- gaseous BeI2, name: beryllium diiodide: binary-encounter-Bethe (BEB) theory on G0W0 levels//ωB97X-D3(BJ) (remark: this method missed its lab check) maximum total electron-impact ionization cross section 12.7 Å²
- B4 ZnO, molybdenum-for-zinc substitution (Mo_Zn), charge +2, spin 1, about C3v symmetry, nucleus: O with 4 Zn at 1.92 to 1.99 Å, 4.35 Å from the atom with the most spin, mean of 6 alike: HSE06 ¹⁷O A_iso -0.96 MHz, anisotropic ¹⁷O hyperfine coupling constant b (A∥ = a + 2b) -0.25 MHz, nuclear quadrupole coupling constant of ¹⁷O -0.57 MHz, EFG asymmetry (Vxx − Vyy)/Vzz 0.22, net unpaired spin inside the atomic Voronoi polyhedron 0.002 electrons, integrated p spin density inside the atomic PAW sphere 0.001 electrons
- an O vacancy near the interface of orthorhombic Hf0.5Zr0.5O2(100) on amorphous Al2O3, 2.3 Å into the amorphous Al2O3 from interface 1, at a site bonded to 3 Al: TASK (remark: one site in one model; a metastable level in HSE06; the same calculation in HSE06 missed its lab check) trap energy above the o-Hf₀.₅Zr₀.₅O₂ valence band maximum, +1/0 transition 3.28 eV
- bare Cu(100) substrate, ordered monolayer of the thiol C11H25NS (R-SH → RS* + ½ H2, R = 11-aminoundecyl), surface density 5.26 molecules per nm², 2 in each cell: rev-vdW-DF2 (remark: not checked against measurements) surface work function prior to functionalisation 4.82 eV
- iridium(111) carrying a quarter monolayer of oxygen in fcc hollows, (2×2), band of the bend of CH bonded to two C and Ir (the 6th highest in wavenumber of 6 such; 3 modes per cell) at the reacting site after the step RuCp2 → Ru(C5H5)* + C5H5*, A_cell = 1.0 nm²: rev-vdW-DF2 (remark: such values missed their lab check in r2SCAN+rVV10; the product may have lower forms) intensity-weighted band centre (harmonic) 841 cm-1
- transition state of the gas-phase oxidative addition IrCp + H2O → IrHCp(OH), S = 1 pathway: ωB97X-D3(BJ) magnitude of the imaginary wavenumber 1303 cm-1, sum of Hirshfeld atomic charges Σq over the fragment from reactant 1 0.03 e, net spin population (α − β) on the first reactant moiety 1.73
- amorphous La2Si2O7, reaction Si-O + HF → Si-F + H-O of one molecule with one Si-O bond, lowest found in a search over such bonds: PBE0-D3(BJ) on r2SCAN+rVV10 geometries (remark: the same calculation in r2SCAN+rVV10 missed its lab check on reaction energies; a learned potential made the glass; the search is unsure in glasses with a metal) reaction energy relative to the gas-phase molecule and the pristine glass (negative = exothermic) -1.13 eV
- perovskite BaTiO₃ supercell of 8 formula units with 1 Ti replaced by Al and 1 H added interstitially, lowest-energy configuration found, zero stress, space group P1: LDA (remark: not checked against measurements) theoretical energy gap 1.85 eV
- gaseous Pd(OH)(dmap), name: (1-dimethylamino-2-propoxo)(hydroxo)palladium: binary-encounter-Bethe (BEB) theory on G0W0 levels//ωB97X-D3(BJ) (remark: not checked against measurements) maximum total electron-impact ionization cross section 27.7 Å², electron impact energy at maximum σ_ion 80 eV
- a-Ga-Zn-O (cation ratio Ga:Zn = 2:1), O atom (neighbours Ga at 1.83 Å (which has 3 O), Ga at 1.98 Å (5 O), Ga at 2.07 Å (5 O); 2.87 Å from the defect) at an O vacancy (charge 0; the missing O was bonded to 2 Ga and 1 Zn; nearest metals Ga at 1.5 Å, Ga at 1.6 Å, Zn at 1.6 Å, Zn at 3.7 Å and Ga at 3.8 Å): r2SCAN with half a core hole (remark: such values missed their lab check; a learned potential made the glass) O K-edge NEXAFS onset shift referenced to the same atom without the defect -0.89 eV, E_centroid(with defect) − E_centroid(without defect) for the same atom's O K-edge absorption -0.10 eV
- reaction Ru(MeCp)2* → Ru(MeCp)* + (MeCp)* on Ru(0001) precovered with 7.5 O per nm², lateral cell area: 1.59 nm²: rev-vdW-DF2 (remark: DFT didn't follow the whole path) ruthenium-carbon distance in the activated complex (bond being broken) 2.15 Å, TS imaginary mode frequency with a frozen slab (absolute value) 102 cm-1, net charge on the adsorbate at the saddle point (Bader partitioning) 0.64 e, ΔZPE‡ (forward) -0.03 eV
- perovskite BaZrO3 with 1 Sc for Zr and 1 F for O in 8 formula units, lowest arrangement found, stress-free, space group Pm, pseudocubic axes a ≤ b ≤ c: LDA (remark: not checked against measurements; includes local shifts around the defects) mean Zr polar displacement along the a axis 0.000 Å, avg. Zr polar shift ∥ b 0.024 Å, mean polar off-centring of zirconium along the c axis 0.000 Å
- 3C-SiC, vacancy–carbon complex (V_Si–C_Si), 3C stacking, Q = -1 e, electron spin 3/2, symmetry ≈ Cs: r2SCAN on HSE06 geometries total net spin on carbon atoms 2.90 electrons, total net spin on silicon atoms 0.10 electrons
- VN [P-6m2], Na migration by the vacancy mechanism, on V's site, paired with a vacancy of V: RPBE on r2SCAN geometries (remark: the same calculation in r2SCAN missed its lab check; a structure wasn't relaxed in its final electronic state) extrinsic diffusion activation energy (fixed vacancy concentration) 1.95 eV
- hydrogen-modified silicon (100) (starting surface: clean, p(2×2) asymmetric dimers, amount added: 1.7 atoms/nm²), recoil ejection of SiH from the surface, 9.505 eV center-of-mass recoil of SiH along the outward normal, with its Si atom 1.38 Å below the highest atom and 3 Si-Si bonds to the substrate, cell area 1.18 nm², T = 0 K, one trajectory: r2SCAN molecular dynamics potential energy gain after 74.69 fs 6.97 eV, potential energy gain after 94.27 fs 7.38 eV, potential energy gain after 114.07 fs 7.37 eV, potential energy gain after 131.67 fs 7.25 eV
- reaction Pt(CH3)2(CO)2* → Pt(CH3)2(CO)* + CO* on Si-terminated PtSi(011) (axes b < a < c) precovered with 5.7 Cl per nm², lateral cell area: 1.58 nm²: harmonic transition-state theory on RPBE//rev-vdW-DF2 (remark: the surface itself rearranges; may be too fast, as any rise to the separated fragments isn't counted; the reactant is unbound in this method, so this means little) lg(k_fwd/s⁻¹) at 200 °C -4.2, lg(k_fwd/s⁻¹) at 300 °C -1.1, lg(k_fwd/s⁻¹) at 400 °C 1.1
- γ-InSe (R3m) with 6.25 % of the In atoms substituted by Si, i.e. 1.1×10²¹ Si per cm³, bulk layered crystal, periodic neutral dopants, site beside 3 Se and 1 In (upper half of its layer, along z), undoped r2SCAN+rVV10 lattice, site symmetry 3m, no SOC: LAK on r2SCAN+rVV10 geometries (remark: not checked against measurements; another form is close in energy, and other methods may prefer it; its carriers are neither clearly free nor bound) VBM shift upon doping, with host-core alignment -0.086 eV, retained spectral weight at the valence band maximum (VBM) 96 %, atom-projected weight of Si at the valence band edge EV 0.9 %
- the reaction MoOF4* → MoOF3* + F* on Mo(110) precovered with 14.3 Al per nm², 1.12 nm² cell: harmonic transition-state theory on optB88-vdW//rev-vdW-DF2 (remark: the same calculation in rev-vdW-DF2 missed its lab check on clean surfaces' barriers; an adsorbed state may be short-lived; it may split as it lands; may be too fast, as any rise to the separated fragments isn't counted) lg(k_fwd/s⁻¹) at 200 °C 9.7, lg(k_fwd/s⁻¹) at 300 °C 10.3, lg(k_fwd/s⁻¹) at 400 °C 10.7
- magnesium cadmium telluride (Mg₃CdTe₄) [No. 215], hafnium-for-cadmium substitution (Hf_Cd), ordered phase of the alloy: r2SCAN+rVV10 with HSE06 band edges zero-phonon line for hole capture in charge state +1 1.48 eV, reorganisation energy λ for hole capture by a centre of charge +1 0.23 eV, mean phonon energy ħω for hole capture at q = +1 27 meV, lower bound on the Huang–Rhys factor S for hole capture in charge state +1 8.5, classical NMP hole-capture barrier (initial charge state +1) 1.69 eV, PL FWHM (300 K, hole capture, initial charge +1) 0.27 eV
- Rh/Pd(111) (single adatom, B step, triangular microfacet): transition-state theory on RPBE with PBEsol's prefactor (remark: the same calculation in r2SCAN+rVV10 missed its lab check on barriers; the adatom is metastable, as it's lower once it enters or rearranges the surface; the slab's magnetism may be an artefact; only a scale, as the barrier is under 3 kT) Γ_hop per path on the terrace at 100 °C 1.7e+11 s⁻¹, Γ_hop per path on the terrace at 250 °C 3.6e+11 s⁻¹, Γ_hop per path on the terrace at 400 °C 5.4e+11 s⁻¹
- HfO₂ + 6.25 at.% Sn (cation basis), orthorhombic Pbca, antipolar, on a (111) polar-phase template at +2% epitaxial strain, in its own energetically favored orientation, one Hf₃₀Sn₂O₆₄ quasirandom configuration: r2SCAN+rVV10 V per cation 33.74 Å^3, mean biaxial stress (tension positive) 8.8 GPa
- Pca2₁ ZrO₂ with 6.25% La on cation sites, compensated by vacancies on 1.56% of O sites, (001) film, in-plane biaxial strain 0%, a single quasi-random Zr₃₀La₂O₆₃ configuration, best (lowest) unconstrained path found for reversing P in 32 f.u.: r2SCAN+rVV10 average volume per cation in the transition-state structure 34.59 Å^3, theoretical energy gap (at the transition state) 4.27 eV
- orthorhombic antipolar HfO₂ (space group No. 61, Pbca) containing lanthanum on 6.25% and phosphorus on 6.25% of its cation sites, σ = 0, single SQS configuration, Hf₂₈La₂P₂O₆₄: HSE06 on r2SCAN+rVV10 geometries (remark: not checked against measurements) theoretical energy gap (counting any defect levels) 5.52 eV
- a bilayer of boron phosphide on MoSSe (Se-Mo-S from the bottom) in AbA Cb stacking, sites lettered from the bottom, anions in capitals, strained to a common lattice: optB86b-vdW (remark: not checked against measurements; sensitive to the choice of valence shells) energy referenced to the AbA Ba stacking configuration -28.48 meV per unit cell, interlayer spacing d (between the facing atomic planes) 3.250 Å
- amorphous In-Ga-Zn-O (In:Ga:Zn = 1:1:2), In atom (bonded to 5 O; to 6 O without the defect; 2.30 Å from the defect) at an O vacancy (charge +2; the missing O was bonded to 4 In; nearest metals In at 2.3 Å, In at 2.4 Å, In at 2.4 Å, Zn at 2.8 Å and In at 3.3 Å): r2SCAN (remark: such values missed their lab check, which had only other elements; a learned potential made the glass; includes a lasting rearrangement of the glass) ¹¹⁵In NMR quadrupolar coupling parameter C_Q -171 MHz, electric-field-gradient (EFG) asymmetry η 0.36
- Si0.5Ge0.5(100), with OH on each dimer's Si and H on its Ge, on alternate sides of the row, band of the bend of GeH bonded to three Si (2 modes per cell) at the reacting site after the step O-H* + SiMe3(NMe2) → O-SiMe3* + HNMe2, 1.2 nm² cell: PBEsol (remark: one random arrangement of the alloy; the product may have lower forms) intensity-weighted band centre (harmonic) 539 cm-1
- Cl loss from adsorbed ScCl₃ to give ScCl₂* and Cl* on the Al/Sc termination of Al₃Sc(111) after preadsorption of 8.6 CH₃/nm², lateral cell area: 1.16 nm²: harmonic transition-state theory on optB88-vdW//rev-vdW-DF2 (remark: the same calculation in rev-vdW-DF2 missed its lab check on clean surfaces' barriers; the layer rearranges into a higher form than its reference, and a lower one may exist; only an estimate, as no saddle converged; may be too fast, as any rise to the separated fragments isn't counted) lg(k_fwd/s⁻¹) at 200 °C -6.9, lg(k_fwd/s⁻¹) at 300 °C -3.6, lg(k_fwd/s⁻¹) at 400 °C -1.3
- an extra Ag atom in amorphous In2O3, charge +2, Fermi level at mid-gap, mean over cells' lowest sites: DD-PBE0 on r2SCAN geometries (remark: not checked against measurements; a learned potential made the glass) dissolution energy with respect to a free Ag atom -2.15 eV
- the aqueous cleavage of the Si-Si bond of SiF3-SiH2PH2 (a cluster model of phosphorus-doped silicon) by OH⁻, 3 further explicit waters, etchant at 1 mol/L, associative path: ωB97M-V/SMD//B3LYP-D4 (remark: this method missed its lab check; no saddle was found, so a constrained structure stands in for it) ΔE_elec of TS1 (Si–O formation, H transfer) vs. separated reactants -27.4 kJ mol⁻¹
- clean monoclinic ZrO₂(001), ordered monolayer of the thiol C6H6S (R-SH → RS* + H*, R = phenyl, H* on a surface anion): r2SCAN+rVV10 on rev-vdW-DF2 geometries (remark: this kind of calculation missed its lab check) packing density with the lower energy per molecule (2.48 vs. 3.73) 2.48 molecules/nm²
- amorphous In-Ga-Zn oxide (In:Ga:Zn = 2:3:1), O atom (neighbours Ga at 1.81 Å (which has 4 O), Zn at 1.90 Å (4 O), Zn at 2.00 Å (3 O); 3.02 Å from the defect) at an O vacancy (charge 0; the missing O was bonded to 2 In, 1 Ga and 1 Zn; nearest metals Zn at 1.4 Å, In at 1.8 Å, In at 2.3 Å, Ga at 2.7 Å and Ga at 3.8 Å): HSE06 on r2SCAN geometries (remark: such values missed their lab check; a learned potential made the glass) ¹⁷O quadrupolar coupling constant C_Q 4.73 MHz, electric-field-gradient (EFG) asymmetry η 0.24
- W(110)-(2×1) with 0.5 ML of O in threefold hollow sites, surface W atom (bonded to 2 O and 10 W, and to C of the adsorbate; 1.2 Å below the adsorbate-free surface's top heavy atom) beside reacted Mo(CO)6 (split into C5MoO5 (on O) and CO (on W)), θ = 0.88 nm⁻²: r2SCAN on r2SCAN+rVV10 geometries (remark: other products may be lower) ground-state Bader charge of W 0.69 e, W Bader charge (core-hole state, incl. hole charge) 0.14 e